DFT results

DFT (r2SCAN) gives LiTaO3 [R3c] (LiNbO3-type structure, in compression along [2-1-10], other stresses relaxed) an interatomic distance of the most elongated Ta-O neighbor pair at 10% strain in compression of 2.207 angstrom, an interatomic distance of the most elongated Ta-O neighbor pair at 12% strain in compression of 2.248 angstrom, an interatomic distance of the most elongated Ta-O neighbor pair at 14% strain in compression of 2.296 angstrom, an interatomic distance of the most elongated Ta-O neighbor pair at 15.4% strain in compression of 2.355 angstrom, an interatomic distance of the most elongated Ta-O neighbor pair at 16% strain in compression of 2.378 angstrom and an interatomic distance of the most elongated Ta-O neighbor pair at 17% strain in compression of 2.415 angstrom.